Simulation summary

At the HSEsol level, the (110) surface of cubic mercury telluride [No. 216] (6.9 Å film) shows an electron affinity of 3.97 eV. In the lab, HgTe (F-43m) shows an electron affinity of 5.5 eV. According to HSE, the (11-20) surface of LiScTe2 [No. 160] (4.6 Å film) has an electron affinity of 3.51 eV.